Calculated properties

Task: estimate the HSE06 result for a nearest-neighbor Al_{Hf}–Cuᵢ pair in monoclinic HfO₂ (charge +1, spin 1/2, about C1 symmetry, nucleus: Hf with 7 O at 2.07 to 2.22 Å and 1 Cu at 2.69 Å, 2.69 Å from the atom with the most spin) (remark: hardly checked against measurements for such a metal; the isotropic part lacks core polarization).
Answer: ¹⁷⁷Hf A-tensor eigenvalue of smallest magnitude -3.66 MHz, principal component of A(¹⁷⁷Hf) with the second-largest magnitude -3.97 MHz and ¹⁷⁷Hf HFC principal value Aii (greatest in magnitude) -4.43 MHz